Computed values

We ran PBEsol on B2 W₀.₅Mo₀.₅ (+1% (001) biaxial strain) and found that its volume per atom is 15.7 Å³ per atom.